First-principles data

Calculations on ReSTe in P-1 with rVV10 (remark: without LO-TO splitting) yield a highest Γ-point phonon frequency of 402 cm⁻¹.
Calculations on In2SeS in P63mc, hexagonal with PET-OMat-S+D3(BJ) (machine-learned potential) (remark: without LO-TO splitting) yield a highest Γ-point phonon frequency of 275 cm⁻¹.
With MACE-MPA-0 (machine-learned potential), we obtain for Mn2IrN in P-6m2, hexagonal (remark: without LO-TO splitting) a highest Γ-point phonon frequency of 445 cm⁻¹.
With BEEF-vdW, we obtain for CoPd2 in Immm, orthorhombic (remark: without LO-TO splitting) a highest Γ-point phonon frequency of 206 cm⁻¹.
Calculations on Cu2HfSSe2 in C2/m, monoclinic with GGA-PBEsol (remark: without LO-TO splitting) yield a highest Γ-point phonon frequency of 319 cm⁻¹.
Calculations on Ti3Co2Ga3 in P-62m, hexagonal with PET-OMat-S (machine-learned potential) (remark: without LO-TO splitting) yield a highest Γ-point phonon frequency of 253 cm⁻¹.
With GGA-PBEsol, we obtain for Sc6IrAg5 in Cmmm, orthorhombic (remark: without LO-TO splitting) a highest Γ-point phonon frequency of 249 cm⁻¹.
With BEEF-vdW, we obtain for Mg6Si2N in Fm-3m, cubic (remark: without LO-TO splitting) a highest Γ-point phonon frequency of 522 cm⁻¹.
Calculations on WPt5 in R32, rhombohedral with PET-MAD-S 1.6 (machine-learned potential) (remark: without LO-TO splitting) yield a highest Γ-point phonon frequency of 185 cm⁻¹.
Calculations on Ca2AuO2Br in R-3m, rhombohedral with MACE-MPA-0 (machine-learned potential) (remark: without LO-TO splitting) yield a highest Γ-point phonon frequency of 495 cm⁻¹.
With MACE-MPA-0 (machine-learned potential), we obtain for Ag3Br2Cl2 in P-1, triclinic (remark: without LO-TO splitting) a highest Γ-point phonon frequency of 218 cm⁻¹.
With GGA-PBEsol, we obtain for CuIn2Sn2 in C2/c, monoclinic (remark: without LO-TO splitting) a highest Γ-point phonon frequency of 174 cm⁻¹.